Simulation summary

DFT-LDA run on Co4Ga in I4/m finished: formation energy = -0.10 eV per atom
PET-OMAD-S (machine-learned potential) run on tetragonal CdZnHfMg in #139 finished: formation energy = -0.10 eV per atom